Compound; Symmetry; Method; Result
tetragonal CsAuI₃ perovskite; -; r2SCAN+rVV10; "number of 5p electrons per cesium atom in filled states 6.0; band center ε_5p − E_VBM of occupied Cs states -7.84 eV; number of 5d electrons per gold atom in filled states 9.5; band center ε_5d − E_VBM of occupied Au states -3.68 eV; number of 5p electrons per iodine atom in filled states 5.4; band center ε_5p − E_VBM of occupied I states -1.85 eV"
orthorhombic Y₅RhIn₂; Pbam, No. 55; DFT-r2SCAN; "number of 5p electrons per indium atom in filled states 2.6; barycentre of the filled part of the In 5p band referenced to the Fermi energy -1.52 eV"
orthorhombic BaAlSi₄O₃N₅; Cmc2₁, No. 36; DFT-r2SCAN; "number of 2p electrons per oxygen atom in filled states 5.2; band center ε_2p − E_VBM of occupied O states -4.16 eV; number of 2p electrons per nitrogen atom in filled states 4.6; band center ε_2p − E_VBM of occupied N states -3.70 eV"
orthorhombic Sr₄SbBr₅; Immm, No. 71; r2SCAN+rVV10; "number of 5s electrons per antimony atom in filled states 1.8; band center ε_5s − E_VBM of occupied Sb states -7.68 eV; number of 5p electrons per antimony atom in filled states 5.1; band center ε_5p − E_VBM of occupied Sb states -0.68 eV; number of 4p electrons per bromine atom in filled states 5.8; band center ε_4p − E_VBM of occupied Br states -4.10 eV"
rhombohedral LaNiPt₂Al₄; R-3m, No. 166; DFT-r2SCAN; "number of 5d electrons per lanthanum atom in filled states 2.2; barycentre of the filled part of the La 5d band referenced to the Fermi energy -1.81 eV; number of 4f electrons per lanthanum atom in filled states 0.1; barycentre of the filled part of the La 4f band referenced to the Fermi energy -1.36 eV; number of 3d electrons per nickel atom in filled states 9.0; barycentre of the filled part of the Ni 3d band referenced to the Fermi energy -2.24 eV"
monoclinic LaAu₂(SO₄)₄; C2/m, No. 12; DFT-r2SCAN; "number of 5d electrons per lanthanum atom in filled states 1.0; band center ε_5d − E_VBM of occupied La states -6.31 eV; number of 4f electrons per lanthanum atom in filled states 0.2; band center ε_4f − E_VBM of occupied La states -4.55 eV; number of 5d electrons per gold atom in filled states 9.1; band center ε_5d − E_VBM of occupied Au states -4.07 eV"
trigonal Cs₃Cd₂SnCl₉; P-3m1, No. 164; r2SCAN+rVV10; "number of 5p electrons per cesium atom in filled states 6.0; band center ε_5p − E_VBM of occupied Cs states -7.64 eV; number of 4d electrons per cadmium atom in filled states 10; band center ε_4d − E_VBM of occupied Cd states -8.18 eV; number of 5s electrons per tin atom in filled states 1.9; band center ε_5s − E_VBM of occupied Sn states -4.71 eV"
monoclinic AuBrF₆; P2₁, No. 4; r2SCAN+rVV10; "number of 5d electrons per gold atom in filled states 8.6; band center ε_5d − E_VBM of occupied Au states -2.81 eV; number of 4p electrons per bromine atom in filled states 3.3; band center ε_4p − E_VBM of occupied Br states -4.22 eV; number of 2p electrons per fluorine atom in filled states 5.4; band center ε_2p − E_VBM of occupied F states -3.47 eV"
triclinic TlPuSn₂Cl₈; P-1, No. 2; r2SCAN+U; "number of 6s electrons per thallium atom in filled states 2.0; band center ε_6s − E_VBM of occupied Tl states -3.54 eV; number of 6p electrons per thallium atom in filled states 0.7; number of 6d electrons per plutonium atom in filled states 1.7; number of 5f electrons per plutonium atom in filled states 5.2; band center ε_5f − E_VBM of occupied Pu states -0.57 eV"
Mn5Sn(PO4)6; P1; r2SCAN+U; "number of 3d electrons per manganese atom in filled states 4.9; band center ε_3d − E_VBM of occupied Mn states -3.60 eV; number of 5s electrons per tin atom in filled states 0.6; band center ε_5s − E_VBM of occupied Sn states -9.56 eV; number of 5p electrons per tin atom in filled states 0.9; band center ε_5p − E_VBM of occupied Sn states -7.01 eV"
HfTa2Nb3; P4/mmm; DFT-r2SCAN; "number of 5d electrons per hafnium atom in filled states 3.0; barycentre of the filled part of the Hf 5d band referenced to the Fermi energy -1.45 eV; number of 5d electrons per tantalum atom in filled states 4.0; barycentre of the filled part of the Ta 5d band referenced to the Fermi energy -1.67 eV; number of 4d electrons per niobium atom in filled states 4.3; barycentre of the filled part of the Nb 4d band referenced to the Fermi energy -1.64 eV"
monoclinic W₈Mo₂Fe; C2/m, No. 12; DFT-r2SCAN; "number of 5d electrons per tungsten atom in filled states 4.9; barycentre of the filled part of the W 5d band referenced to the Fermi energy -3.08 eV; number of 4d electrons per molybdenum atom in filled states 5.2; barycentre of the filled part of the Mo 4d band referenced to the Fermi energy -3.04 eV; number of 3d electrons per iron atom in filled states 6.6; barycentre of the filled part of the Fe 3d band referenced to the Fermi energy -2.93 eV"
cubic Fr₂PaI₆; Fm-3m, No. 225; r2SCAN+rVV10; "number of 6d electrons per protactinium atom in filled states 2.5; number of 5f electrons per protactinium atom in filled states 1.9; band center ε_5f − E_VBM of occupied Pa states -0.96 eV; number of 5p electrons per iodine atom in filled states 5.3; band center ε_5p − E_VBM of occupied I states -2.68 eV"
tetragonal Ir₂HfGa; I4/mmm, No. 139; DFT-r2SCAN; "number of 4p electrons per gallium atom in filled states 2.3; barycentre of the filled part of the Ga 4p band referenced to the Fermi energy -4.30 eV"
orthorhombic Sr₃Zn₂Al₂; Pbcm, No. 57; DFT-r2SCAN; "number of 3d electrons per zinc atom in filled states 10; barycentre of the filled part of the Zn 3d band referenced to the Fermi energy -7.40 eV; number of 3p electrons per aluminum atom in filled states 3.5; barycentre of the filled part of the Al 3p band referenced to the Fermi energy -1.50 eV"
monoclinic Cs₂MnI₄; P2₁/m, No. 11; r2SCAN+U+rVV10; "number of 5p electrons per cesium atom in filled states 6.0; band center ε_5p − E_VBM of occupied Cs states -7.47 eV; number of 3d electrons per manganese atom in filled states 5.3; band center ε_3d − E_VBM of occupied Mn states -3.48 eV; number of 5p electrons per iodine atom in filled states 5.6; band center ε_5p − E_VBM of occupied I states -1.25 eV"
monoclinic BaCuRuO₅; C2/c, No. 15; r2SCAN+U; "number of 2p electrons per oxygen atom in filled states 5.0; barycentre of the filled part of the O 2p band referenced to the Fermi energy -3.25 eV"
hexagonal Pr₅Zr₃Ni₁₆As₁₂; P-62m, No. 189; DFT-r2SCAN; "number of 5d electrons per praseodymium atom in filled states 2.4; barycentre of the filled part of the Pr 5d band referenced to the Fermi energy -3.06 eV; number of 4d electrons per zirconium atom in filled states 3.2; barycentre of the filled part of the Zr 4d band referenced to the Fermi energy -3.04 eV; number of 3d electrons per nickel atom in filled states 8.9; barycentre of the filled part of the Ni 3d band referenced to the Fermi energy -2.00 eV"
orthorhombic Pt₄Ag; Immm, No. 71; DFT-r2SCAN; "number of 5d electrons per platinum atom in filled states 9.0; barycentre of the filled part of the Pt 5d band referenced to the Fermi energy -3.12 eV; number of 4d electrons per silver atom in filled states 9.8; barycentre of the filled part of the Ag 4d band referenced to the Fermi energy -4.43 eV"
orthorhombic Ca₄InSi₃; Pmm2, No. 25; DFT-r2SCAN; "number of 5s electrons per indium atom in filled states 1.4; barycentre of the filled part of the In 5s band referenced to the Fermi energy -5.64 eV; number of 5p electrons per indium atom in filled states 2.9; barycentre of the filled part of the In 5p band referenced to the Fermi energy -1.99 eV; number of 3p electrons per silicon atom in filled states 3.7; barycentre of the filled part of the Si 3p band referenced to the Fermi energy -2.41 eV"
monoclinic Pd₂Pt₄Cu; C2/m, No. 12; DFT-r2SCAN; "number of 4d electrons per palladium atom in filled states 9.3; barycentre of the filled part of the Pd 4d band referenced to the Fermi energy -2.86 eV; number of 5d electrons per platinum atom in filled states 9.0; barycentre of the filled part of the Pt 5d band referenced to the Fermi energy -3.24 eV; number of 3d electrons per copper atom in filled states 9.7; barycentre of the filled part of the Cu 3d band referenced to the Fermi energy -2.13 eV"
monoclinic MgV₂Pd₈; C2/m, No. 12; DFT-r2SCAN; "number of 3d electrons per vanadium atom in filled states 3.7; barycentre of the filled part of the V 3d band referenced to the Fermi energy -1.91 eV; number of 4d electrons per palladium atom in filled states 9.3; barycentre of the filled part of the Pd 4d band referenced to the Fermi energy -3.02 eV"
Na2TlInF6; R3; DFT-r2SCAN; "number of 6s electrons per thallium atom in filled states 1.8; band center ε_6s − E_VBM of occupied Tl states -1.83 eV; number of 6p electrons per thallium atom in filled states 0.4; band center ε_6p − E_VBM of occupied Tl states -2.77 eV; number of 5s electrons per indium atom in filled states 0.4; band center ε_5s − E_VBM of occupied In states -5.16 eV"
tetragonal La₃YCo₈P₈; P4/mmm, No. 123; DFT-r2SCAN; "number of 5d electrons per lanthanum atom in filled states 2.2; barycentre of the filled part of the La 5d band referenced to the Fermi energy -3.06 eV; number of 4f electrons per lanthanum atom in filled states 0.2; barycentre of the filled part of the La 4f band referenced to the Fermi energy -1.88 eV; number of 4d electrons per yttrium atom in filled states 2.3; number of 3d electrons per cobalt atom in filled states 8.0"
orthorhombic Mg₆AuSn₂; Immm, No. 71; DFT-r2SCAN; "number of 5d electrons per gold atom in filled states 9.8; barycentre of the filled part of the Au 5d band referenced to the Fermi energy -5.07 eV; number of 5s electrons per tin atom in filled states 1.8; barycentre of the filled part of the Sn 5s band referenced to the Fermi energy -7.49 eV; number of 5p electrons per tin atom in filled states 4.4; barycentre of the filled part of the Sn 5p band referenced to the Fermi energy -2.16 eV"
orthorhombic MgCu₂Ga₃; Immm, No. 71; DFT-r2SCAN; "number of 3d electrons per copper atom in filled states 9.7; barycentre of the filled part of the Cu 3d band referenced to the Fermi energy -3.68 eV; number of 4s electrons per gallium atom in filled states 1.2; barycentre of the filled part of the Ga 4s band referenced to the Fermi energy -6.44 eV; number of 4p electrons per gallium atom in filled states 2.4; barycentre of the filled part of the Ga 4p band referenced to the Fermi energy -3.75 eV"
monoclinic Ag₇S₅; C2/m, No. 12; DFT-r2SCAN; "number of 4d electrons per silver atom in filled states 9.7; barycentre of the filled part of the Ag 4d band referenced to the Fermi energy -3.84 eV; number of 3p electrons per sulfur atom in filled states 4.8; barycentre of the filled part of the S 3p band referenced to the Fermi energy -3.24 eV"
triclinic Zn₂(SO₃)(SO₄); P-1, No. 2; DFT-r2SCAN; "number of 3d electrons per zinc atom in filled states 10; band center ε_3d − E_VBM of occupied Zn states -5.03 eV; number of 3p electrons per sulfur atom in filled states 1.6; band center ε_3p − E_VBM of occupied S states -6.02 eV; number of 2p electrons per oxygen atom in filled states 5.0; band center ε_2p − E_VBM of occupied O states -3.90 eV"
double perovskite Ba₂YOsO₆; -; DFT-r2SCAN; "number of 5p electrons per barium atom in filled states 5.9; band center ε_5p − E_VBM of occupied Ba states -12.27 eV; number of 4d electrons per yttrium atom in filled states 1.3; band center ε_4d − E_VBM of occupied Y states -3.93 eV; number of 5d electrons per osmium atom in filled states 5.2; band center ε_5d − E_VBM of occupied Os states -4.54 eV"
monoclinic Y₃Pd₂Ga₄; C2/m, No. 12; DFT-r2SCAN; "number of 4p electrons per gallium atom in filled states 2.3; barycentre of the filled part of the Ga 4p band referenced to the Fermi energy -2.64 eV"
cubic nickel dinitrate; Pa-3, No. 205; r2SCAN+U; "number of 3d electrons per nickel atom in filled states 8.2; band center ε_3d − E_VBM of occupied Ni states -2.80 eV; number of 2p electrons per nitrogen atom in filled states 1.8; band center ε_2p − E_VBM of occupied N states -8.11 eV; number of 2p electrons per oxygen atom in filled states 4.5; band center ε_2p − E_VBM of occupied O states -3.62 eV"
C9H10NO12Pr; P-1; r2SCAN+rVV10; "number of 2p electrons per carbon atom in filled states 2.2; band center ε_2p − E_VBM of occupied C states -5.22 eV; number of 2p electrons per oxygen atom in filled states 4.8; band center ε_2p − E_VBM of occupied O states -3.21 eV"